DFT results

LaSi2NbO8 (space group I-4m2), (100) surface, 3.4 Å film by GGA-PBEsol → ionization potential 6.75 eV
silver bifluoride (AgHF2) (space group R-3m), (11-20) surface plane, 5.5-Å-thick slab by GGA-PBEsol → ionization potential 5.93 eV
halite (sodium chloride), (110) surface plane, 4.0-Å-thick slab by GGA-PBE → ionization potential 6.55 eV [experiment: NaCl (Fm-3m): ionisation energy 8.54 eV (photoelectric threshold)]
Ga3In2As5 (space group R3m), (11-20) surface plane, 6.2-Å-thick slab by GGA-PBEsol → ionization potential 4.99 eV
ZnGePAs (space group R3m), (11-20) surface plane, 3.9-Å-thick slab by GGA-PBEsol → ionization potential 5.48 eV
GeSi2 (space group C2/c), (001) surface, 6.5 Å film, hydrogen-capped by HSE06@PBE → ionization potential 5.04 eV
CdHgSTe (space group R3m), (11-20) surface, 6.5 Å film by GGA-PBEsol → ionization potential 5.37 eV
KI (space group Fm-3m), (001) surface, 17.5 Å film by HSE06@PBE → ionization potential 6.36 eV [experiment: KI (Fm-3m): ionisation energy 7.3 eV (photoemission threshold)]